Computed values

Compound & Functional & Remark & Zr_Cu–V_Cu pair migration barrier [eV] \\
\hline
bulk diffusion of Zr in fcc Cu & PBEsol & the same calculation in r2SCAN missed its lab check & 0.71 \\